crystal  space group  theory  remark  result
hexagonal ordered Al0.5Ga0.5N  P-6m2  PBE+D3(BJ)  doubtful  lattice constant c 6.987 Å
monoclinic PdCoGeSi  Pm  DFT (PBE)  doubtful: it includes the strain energy of another functional's geometry  enthalpy of formation -0.43 eV atom⁻¹